First-principles data

- Pd(111) with adsorbed SiH3(NiPr2) and no other surface species or termination layer, molecular adsorption, coverage 0.95 nm⁻²: r²SCAN+rVV10 (remark: at best metastable, as a reacted form is lower in r2SCAN+rVV10) shortest interfacial H-Pd bond, adsorbate H to substrate Pd 2.22 Å, largest Δr(C–H) upon adsorption 0.017 Å, largest Δr(Si–H) upon adsorption -0.011 Å